Computed values

CdIn2SiAs4 (I-42m) was studied in r²SCAN, where its temperature derivative of the energy gap at 300 K equals -0.31 meV/K, its zero-point renormalization of the band gap equals -55 meV, its ΔE_g at 300 K relative to the static-lattice gap equals -117 meV, its ΔE_g (0 K → 300 K) equals -62 meV and its average electronic dielectric constant equals 11.90.

Within r²SCAN, BeHgSe2 (No. 33) is found to have a temperature derivative of the energy gap at 300 K of -0.29 meV/K, a zero-point renormalization of the band gap of -91 meV, a ΔE_g at 300 K relative to the static-lattice gap of -146 meV, a ΔE_g (0 K → 300 K) of -55 meV and an average electronic dielectric constant of 7.70.

Ba3Ge2B6O16 (No. 2) was studied in r²SCAN, where its temperature derivative of the energy gap at 300 K equals -1.41 meV/K, its zero-point renormalization of the band gap equals -858 meV, its ΔE_g at 300 K relative to the static-lattice gap equals -1132 meV, its ΔE_g (0 K → 300 K) equals -274 meV and its average electronic dielectric constant equals 3.00.

Within r²SCAN, Mg5CaS6 (No. 12) is found to have an explicit (electron-phonon) part of the temperature derivative of the energy gap at 300 K of -0.46 meV/K, a band gap ZPR at fixed lattice parameters of -200 meV and an electron-phonon renormalization of the band gap at 300 K (fixed lattice) of -270 meV.

Within r²SCAN, InMgF5 (No. 15) is found to have a temperature derivative of the energy gap at 300 K of -2.07 meV/K, a zero-point renormalization of the band gap of -890 meV, a ΔE_g at 300 K relative to the static-lattice gap of -1246 meV, a ΔE_g (0 K → 300 K) of -356 meV and an average electronic dielectric constant of 2.10.

zinc-blende ZnSe (F-43m) was studied in r²SCAN, where its explicit (electron-phonon) part of the temperature derivative of the energy gap at 300 K equals -0.36 meV/K, its band gap ZPR at fixed lattice parameters equals -60 meV and its electron-phonon renormalization of the band gap at 300 K (fixed lattice) equals -140 meV.

AlSb (No. 216) was studied in r²SCAN, where its temperature derivative of the energy gap at 300 K equals -0.36 meV/K, its zero-point renormalization of the band gap equals -49 meV, its ΔE_g at 300 K relative to the static-lattice gap equals -128 meV, its ΔE_g (0 K → 300 K) equals -79 meV and its average electronic dielectric constant equals 10.20. Experiment gives it an electronic permittivity of 9.88 (zincblende, 300 K).

Within r²SCAN, monoclinic Cu2GeS3 (Cc) is found to have an explicit (electron-phonon) part of the temperature derivative of the energy gap at 300 K of -0.12 meV/K, a band gap ZPR at fixed lattice parameters of -44 meV and an electron-phonon renormalization of the band gap at 300 K (fixed lattice) of -61 meV.

V2Zn3O8 (No. 15) was studied in r²SCAN, where its lattice dilation term of the bandgap temperature coefficient at 300 K equals 0.08 meV/K, its lattice expansion contribution to the zero-point renormalization of the band gap equals 8 meV and its ΔE_g(300 K) from thermal expansion (incl. zero-point) equals 25 meV.

ordered In0.25Al0.75As (No. 215) was studied in r²SCAN, where its explicit (electron-phonon) part of the temperature derivative of the energy gap at 300 K equals -0.40 meV/K, its band gap ZPR at fixed lattice parameters equals -67 meV and its electron-phonon renormalization of the band gap at 300 K (fixed lattice) equals -152 meV.

half-Heusler CoTiSb was studied in r²SCAN, where its explicit (electron-phonon) part of the temperature derivative of the energy gap at 300 K equals -0.31 meV/K, its band gap ZPR at fixed lattice parameters equals -72 meV and its electron-phonon renormalization of the band gap at 300 K (fixed lattice) equals -129 meV.

Ag2CdSiTeS3 (Cm) was studied in r²SCAN, where its explicit (electron-phonon) part of the temperature derivative of the energy gap at 300 K equals -0.32 meV/K, its band gap ZPR at fixed lattice parameters equals -74 meV and its electron-phonon renormalization of the band gap at 300 K (fixed lattice) equals -141 meV.

ScAgSe2 (No. 19) was studied in r²SCAN, where its temperature derivative of the energy gap at 300 K equals -0.20 meV/K, its zero-point renormalization of the band gap equals -70 meV, its ΔE_g at 300 K relative to the static-lattice gap equals -104 meV, its ΔE_g (0 K → 300 K) equals -34 meV and its average electronic dielectric constant equals 9.60.

Within r²SCAN, Cd4Te3Se (P-43m) is found to have a lattice dilation term of the bandgap temperature coefficient at 300 K of -0.04 meV/K, a lattice expansion contribution to the zero-point renormalization of the band gap of -8 meV and a ΔE_g(300 K) from thermal expansion (incl. zero-point) of -14 meV.

MoLa6O12 (No. 148) was studied in r²SCAN, where its temperature derivative of the energy gap at 300 K equals -0.91 meV/K, its zero-point renormalization of the band gap equals -881 meV, its ΔE_g at 300 K relative to the static-lattice gap equals -1060 meV, its ΔE_g (0 K → 300 K) equals -179 meV and its average electronic dielectric constant equals 4.60.

Within r²SCAN, HfAsO4F (No. 12) is found to have a temperature derivative of the energy gap at 300 K of -1.85 meV/K, a zero-point renormalization of the band gap of -981 meV, a ΔE_g at 300 K relative to the static-lattice gap of -1311 meV, a ΔE_g (0 K → 300 K) of -330 meV and an average electronic dielectric constant of 3.40.

Within r²SCAN, YNaP2S6 (No. 2) is found to have an explicit (electron-phonon) part of the temperature derivative of the energy gap at 300 K of -0.95 meV/K, a band gap ZPR at fixed lattice parameters of -245 meV and an electron-phonon renormalization of the band gap at 300 K (fixed lattice) of -433 meV.

Within r²SCAN, double perovskite WZnBa2O6 is found to have an explicit (electron-phonon) part of the temperature derivative of the energy gap at 300 K of -0.57 meV/K, a band gap ZPR at fixed lattice parameters of -479 meV and an electron-phonon renormalization of the band gap at 300 K (fixed lattice) of -564 meV.

Ga4AsP3 (P-43m) was studied in r²SCAN, where its temperature derivative of the energy gap at 300 K equals -0.33 meV/K, its zero-point renormalization of the band gap equals -56 meV, its ΔE_g at 300 K relative to the static-lattice gap equals -123 meV, its ΔE_g (0 K → 300 K) equals -67 meV and its average electronic dielectric constant equals 9.80.

ordered Mg0.125Zn0.875Se (No. 216) was studied in r²SCAN, where its temperature derivative of the energy gap at 300 K equals -0.42 meV/K, its zero-point renormalization of the band gap equals -88 meV, its ΔE_g at 300 K relative to the static-lattice gap equals -177 meV, its ΔE_g (0 K → 300 K) equals -89 meV and its average electronic dielectric constant equals 6.10.

Within r²SCAN, hexagonal ZnS is found to have a lattice dilation term of the bandgap temperature coefficient at 300 K of -0.11 meV/K, a lattice expansion contribution to the zero-point renormalization of the band gap of -27 meV and a ΔE_g(300 K) from thermal expansion (incl. zero-point) of -45 meV.

Cu2BeSiS4 (I-42m) was studied in r²SCAN, where its explicit (electron-phonon) part of the temperature derivative of the energy gap at 300 K equals -0.16 meV/K, its band gap ZPR at fixed lattice parameters equals -105 meV and its electron-phonon renormalization of the band gap at 300 K (fixed lattice) equals -120 meV.

Within r²SCAN, ZnCaSrAs2 (No. 36) is found to have an explicit (electron-phonon) part of the temperature derivative of the energy gap at 300 K of -0.17 meV/K, a band gap ZPR at fixed lattice parameters of -51 meV and an electron-phonon renormalization of the band gap at 300 K (fixed lattice) of -85 meV.

Within r²SCAN, ordered CdTe0.875Se0.125 (No. 216) is found to have a temperature derivative of the energy gap at 300 K of -0.29 meV/K, a zero-point renormalization of the band gap of -46 meV, a ΔE_g at 300 K relative to the static-lattice gap of -114 meV, a ΔE_g (0 K → 300 K) of -68 meV and an average electronic dielectric constant of 7.40.

TaSrF7 (No. 11) was studied in r²SCAN, where its explicit (electron-phonon) part of the temperature derivative of the energy gap at 300 K equals -2.50 meV/K, its band gap ZPR at fixed lattice parameters equals -1230 meV and its electron-phonon renormalization of the band gap at 300 K (fixed lattice) equals -1698 meV.

Within r²SCAN, Sr2BN2F (No. 62) is found to have a lattice dilation term of the bandgap temperature coefficient at 300 K of -0.13 meV/K, a lattice expansion contribution to the zero-point renormalization of the band gap of -28 meV and a ΔE_g(300 K) from thermal expansion (incl. zero-point) of -50 meV.

Within r²SCAN, pirquitasite (SnZnAg2S4) (No. 82) is found to have a temperature derivative of the energy gap at 300 K of -0.14 meV/K, a zero-point renormalization of the band gap of -76 meV, a ΔE_g at 300 K relative to the static-lattice gap of -85 meV, a ΔE_g (0 K → 300 K) of -9 meV and an average electronic dielectric constant of 6.80.

Within r²SCAN, ordered Mg0.25Cd0.75Te (No. 121) is found to have an explicit (electron-phonon) part of the temperature derivative of the energy gap at 300 K of -0.42 meV/K, a band gap ZPR at fixed lattice parameters of -47 meV and an electron-phonon renormalization of the band gap at 300 K (fixed lattice) of -150 meV.

Within r²SCAN, paratellurite (TeO2) is found to have an explicit (electron-phonon) part of the temperature derivative of the energy gap at 300 K of -0.81 meV/K, a band gap ZPR at fixed lattice parameters of -413 meV and an electron-phonon renormalization of the band gap at 300 K (fixed lattice) of -567 meV.

Within r²SCAN, ordered AgGa0.5Al0.5Se2 (No. 82) is found to have a lattice dilation term of the bandgap temperature coefficient at 300 K of -0.08 meV/K, a lattice expansion contribution to the zero-point renormalization of the band gap of -15 meV and a ΔE_g(300 K) from thermal expansion (incl. zero-point) of -29 meV.

Zr3Lu4O12 (No. 1) was studied in r²SCAN, where its lattice dilation term of the bandgap temperature coefficient at 300 K equals 0.02 meV/K, its lattice expansion contribution to the zero-point renormalization of the band gap equals 6 meV and its ΔE_g(300 K) from thermal expansion (incl. zero-point) equals 12 meV.

Within r²SCAN, ordered In0.125Al0.875N (No. 8) is found to have a lattice dilation term of the bandgap temperature coefficient at 300 K of -0.07 meV/K, a lattice expansion contribution to the zero-point renormalization of the band gap of -57 meV and a ΔE_g(300 K) from thermal expansion (incl. zero-point) of -65 meV.